Simulation summary

crystal, symmetry, method, result, experiment
MgSiO3, No. 167, MACE-MPA-0+D3(BJ) (machine-learned potential), Hill shear modulus 57.46 GPa; Young's modulus (Voigt–Reuss–Hill average) 146.2 GPa; stiffness matrix element C11 258.5 GPa; stiffness matrix element C12 92.75 GPa; stiffness matrix element C13 37.87 GPa; stiffness matrix element C33 156.6 GPa, "MgSiO3 (perovskite, Pnma): shear modulus = 184.2 GPa (298 K, Voigt-Reuss-Hill average); MgSiO3 (phase not stated): Young's modulus = 90 GPa (ceramic)"
HgZn2Se2Te, No. 156, DFT-PBE, Hill shear modulus 19.81 GPa; Young's modulus (Voigt–Reuss–Hill average) 52.04 GPa; stiffness matrix element C11 75.24 GPa; stiffness matrix element C12 32.14 GPa; stiffness matrix element C13 29.10 GPa; stiffness matrix element C33 88.58 GPa, -
half-Heusler LuPtSb, No. 216, PET-OMAD-S (machine-learned potential), Hill shear modulus 48.93 GPa; Young's modulus (Voigt–Reuss–Hill average) 126.5 GPa; stiffness matrix element C11 168.2 GPa; stiffness matrix element C12 68.36 GPa; stiffness matrix element C44 48.27 GPa; highest Γ-point phonon frequency of the simulation cell 167.8 cm-1, -
LiBPbO4, No. 82, PET-OMat-S (machine-learned potential), Hill shear modulus 33.82 GPa; Young's modulus (Voigt–Reuss–Hill average) 87.49 GPa; stiffness matrix element C11 124.7 GPa; stiffness matrix element C12 45.27 GPa; stiffness matrix element C13 53.71 GPa; stiffness matrix element C33 86.92 GPa, -